Calculated properties

Within PBEsol, CdZnSe2 in P3m1 is found to have a bulk modulus B0 of 56 GPa.